r2SCAN molecular dynamics predicts that the recoil ejection of Hf from the surface of rearranged form of bare monoclinic HfO2(001), then modified (O replaced by 2 F: 2.8 per nm²) (kick along the outward normal to the Hf atom, which has 4 Hf-O and 2 Hf-F bonds to the surface and lies 1.21 Å below the highest atom, 1.06 nm² cell at 0 K) (remark: not checked against measurements; may be off, as the trajectory didn't conserve energy well; it passes close to another atom; from the kinematics of one elastic head-on hit from behind, so not a sputtering threshold) has a min. He ion impact energy for threshold recoil of 197 eV, a min. Ne ion impact energy for threshold recoil of 46.2 eV, a min. Ar ion impact energy for threshold recoil of 28.2 eV, a min. Kr ion impact energy for threshold recoil of 19.4 eV, a min. Xe ion impact energy for threshold recoil of 17.3 eV and a minimum incident electron energy to transfer the threshold recoil energy of 779 keV.
r2SCAN molecular dynamics predicts that the recoil ejection of Ga from the surface of bare In0.5Ga0.5As(110) (kick 50° from the outward normal at a random open azimuth to the Ga atom, which has 3 Ga-As bonds to the surface and lies 0.84 Å below the highest atom, 1.46 nm² cell at 0 K) (remark: not checked against measurements; it passes close to another atom; a weaker kick sends it skimming sideways, and might free it in the end; from the kinematics of one elastic head-on hit from behind, so not a sputtering threshold) has a min. He ion impact energy for threshold recoil of 54.3 eV, a min. Ne ion impact energy for threshold recoil of 16.0 eV, a min. Ar ion impact energy for threshold recoil of 12.0 eV, a min. Kr ion impact energy for threshold recoil of 11.2 eV, a min. Xe ion impact energy for threshold recoil of 12.3 eV and a minimum incident electron energy to transfer the threshold recoil energy of 278 keV.
r2SCAN molecular dynamics gives the recoil ejection of H from the surface of HF-treated Si(110) (starting termination of one H per top Si, uptake of 3.2 HF per nm²) (kick along the outward normal to the H atom, which has 1 H-Si bond to the surface and lies 0.03 Å below the highest atom, 1.25 nm² cell at 0 K) (remark: this method missed its lab check on differences between elements' cohesive energies; from the kinematics of one elastic head-on hit from behind, so not a sputtering threshold) a min. He ion impact energy for threshold recoil of 6.62 eV, a min. Ne ion impact energy for threshold recoil of 23.5 eV, a min. Ar ion impact energy for threshold recoil of 44.3 eV, a min. Kr ion impact energy for threshold recoil of 90.6 eV, a min. Xe ion impact energy for threshold recoil of 141 eV and a minimum incident electron energy to transfer the threshold recoil energy of 1.95 keV.
r2SCAN molecular dynamics gives the recoil ejection of F from the surface of initially bare Ru(0001), then modified (added F: 1.3 per nm²) (kick along the outward normal to the F atom, which has 3 F-Ru bonds to the surface and is outermost, 0.76 nm² cell at 0 K) (remark: this method missed its lab check on differences between elements' cohesive energies; the fragment may still share charge with the slab where its flight was stopped; from the kinematics of one elastic head-on hit from behind, so not a sputtering threshold) a min. He ion impact energy for threshold recoil of 7.33 eV, a min. Ne ion impact energy for threshold recoil of 4.22 eV, a min. Ar ion impact energy for threshold recoil of 4.82 eV, a min. Kr ion impact energy for threshold recoil of 6.99 eV, a min. Xe ion impact energy for threshold recoil of 9.54 eV and a minimum incident electron energy to transfer the threshold recoil energy of 35.3 keV.
r2SCAN molecular dynamics predicts that the recoil ejection of F from the surface of initially adsorbate-free Mo(100) slab with F added at an areal density of 1.3 nm⁻² (kick along the outward normal to the F atom, which has 2 F-Mo bonds to the surface and is outermost, 0.79 nm² cell at 0 K) (remark: this method missed its lab check on differences between elements' cohesive energies; the fragment may still share charge with the slab where its flight was stopped; from the kinematics of one elastic head-on hit from behind, so not a sputtering threshold) has a min. He ion impact energy for threshold recoil of 9.77 eV, a min. Ne ion impact energy for threshold recoil of 5.62 eV, a min. Ar ion impact energy for threshold recoil of 6.43 eV, a min. Kr ion impact energy for threshold recoil of 9.33 eV, a min. Xe ion impact energy for threshold recoil of 12.7 eV and a minimum incident electron energy to transfer the threshold recoil energy of 46.5 keV.
r2SCAN molecular dynamics gives the recoil ejection of O from the surface of initially bare cubic TaN(100), then modified (added O: 10.4 per nm²) (kick along the outward normal to the O atom, which has 2 O-Ta bonds to the surface and is outermost, 0.77 nm² cell at 0 K) (remark: not checked against measurements; from the kinematics of one elastic head-on hit from behind, so not a sputtering threshold) a min. He ion impact energy for threshold recoil of 14.6 eV, a min. Ne ion impact energy for threshold recoil of 9.49 eV, a min. Ar ion impact energy for threshold recoil of 11.5 eV, a min. Kr ion impact energy for threshold recoil of 17.4 eV, a min. Xe ion impact energy for threshold recoil of 24.2 eV and a minimum incident electron energy to transfer the threshold recoil energy of 64.2 keV.